First-principles data

| Compound | Symmetry | Case | Method | Result |
|---|---|---|---|---|
| C6H22Br4N2Sn | P-1, no. 2 | at p = 3 GPa | rVV10 | volume per atom 10.0 A^3/atom |
| Rh2CoAl3 | P4/mmm, no. 123 | - | GGA-PBEsol | mean density of states in a window of roughly ±0.2 eV centred on EF 0.304 states/eV per atom; spin polarization ratio near the Fermi energy 14.28 %; VRH shear modulus G 115.5 GPa; polycrystalline Young's modulus (Hill) 291.8 GPa; elastic constant C11 330.5 GPa; elastic constant C12 145.5 GPa |